DFT results

DFT (PBEsol) predicts that AuGaPAs (P3m1) has an enthalpy of formation of 0.02 eV per atom. MS2 predicts that A15 Zr3Au (Pm-3n) (remark: doubtful: it includes the strain energy of another functional's geometry) has an enthalpy of formation of -0.38 eV per atom. DFT (r2SCAN) predicts that CdZnO2 (I41/amd) has an enthalpy of formation of -1.36 eV per atom. DFT (PBEsol) predicts that CuWMoAl (F-43m) has an enthalpy of formation of 0.18 eV per atom. PBE+D4 predicts that MgZn2SSe2 (I-4m2) has an enthalpy of formation of -0.91 eV per atom. DFT (PBEsol) gives MoSi2-type Hf2Cu (I4/mmm) an enthalpy of formation of -0.16 eV per atom. DFT-LDA gives BaSr2Al3Si3H3 (R3) an enthalpy of formation of -0.54 eV per atom. PET-OMat-S (machine-learned potential) gives rock-salt SrS (Fm-3m) an enthalpy of formation of -2.16 eV per atom. When it is measured, the formation enthalpy is -452.3 kJ/mol, or -2.344 eV/atom (298 K).